Task: estimate the HSE06 hybrid DFT result for HfWTe2S2 [Cm, No. 8] (remark: doubtful: it includes the strain energy of another functional's geometry).
Answer: energy of mixing from WHfTe4 and WHfS4 in the Cm structure -14.52 meV/atom